EuMnSi [Pnma] | PBE | net magnetic moment μ 1.37 Bohr magnetons per atom
Sr2Ag3Si5 [P-4m2] | PBE | crystal density 5.23 g/cm^3 | E_hull (compound itself excluded from the hull) 64 meV atom⁻¹ | energy of cohesion 3.59 eV/atom | N(EF) 0.36 per eV per atom